Computed values

According to DFT (PBEsol), MgCd2O3 (Cmc21) has a ΔEf of -1.6 eV per atom.